formula; symmetry; case; functional; remark; result; observed
Ge₃Si₃N₈; Pm, monoclinic; +1.5% biaxial strain in the (001) plane; SCAN; -; reciprocal of the direction-averaged inverse hole effective mass 1.180 m0; -
21R-SiC; R3m; +0.8% biaxial strain in the (0001) plane; GFN1-xTB (tight binding); -; reciprocal of the direction-averaged inverse hole effective mass 0.915 m0; unstrained SiC (phase not stated): hole mass 1 m_e
TiSiO₄; F4̄3m, cubic; -; DFT (PBE); doubtful; reciprocal of the direction-averaged inverse hole effective mass 1.673 m0; -
KPb₂PCl₂; P6̄m2, hexagonal; -; r2SCAN meta-GGA; -; "reciprocal of the direction-averaged inverse hole effective mass 0.617 m0; arithmetic mean of the Voigt and Reuss shear moduli 15.86 GPa; VRH-averaged elastic modulus E 41.32 GPa; elastic stiffness coefficient c11 50.57 GPa; elastic stiffness coefficient c12 27.17 GPa"; -